Calculated properties

Ga4As3P (Cm), -2% biaxial strain in the (001) plane | DFT-PBEsol | CBM effective mass 0.14 m_e [lab value: GaP0.25As0.75 (alloy, F-43m): electron mass = 0.15 m_e (5.7e+18 carriers per cm³, 300 K, n-type, reflectivity and Faraday rotation)]
InGaO₃ (I4/mcm, No. 140) | DFT-PBEsol | CBM effective mass 0.14 m_e
InBN2 (P-4m2) | DFT-PBEsol | CBM effective mass 0.16 m_e
ScGa₄Al₃N₈ (Pm, No. 6), -3% axial strain in the [100] direction | mBJ | CBM effective mass 0.31 m_e